DFT results

At the DFT (r2SCAN) level, Ca₃Cu₄Sb₄ [P3̄m1, no. 164] shows a volume of 23.3 Å³/atom.
At the DFT (r2SCAN) level, BaMg₁₁Al [C2/m, no. 12] shows a volume of 24.6 Å³/atom.
At the DFT (r2SCAN) level, Cr₂RuSe₄ [P1̄, no. 2] shows a volume of 20.7 Å³/atom.
At the DFT (r2SCAN) level, Fe5Sb4 [Imm2] shows a volume of 17.4 Å³/atom.
At the r2SCAN+rVV10 level, KSnBr₃ [Cmcm, no. 63] shows a volume of 32.9 Å³/atom.
According to DFT (r2SCAN), Y3In4Ge [I4/mcm] has a volume of 24.9 Å³/atom.
According to r2SCAN+rVV10, K₂BaHgAs₂ [Pmc2₁, no. 26] has a volume of 31.0 Å³/atom.
At the DFT (r2SCAN) level, Hf₂Ti₄Sn₃N₃ [C2/c, no. 15] shows a volume of 15.1 Å³/atom.
According to DFT (r2SCAN), LuRuH₄ [Ama2, no. 40] has a volume of 8.5 Å³/atom.
According to r2SCAN+U, K₂CeCoO₄ [I4̄, no. 82] has a volume of 17.3 Å³/atom.
According to DFT (r2SCAN), AgCr₂S₄ [C2/m, no. 12] has a volume of 18.4 Å³/atom.
At the DFT (r2SCAN) level, BaSrZrO₄ [I4mm, no. 107] shows a volume of 16.2 Å³/atom.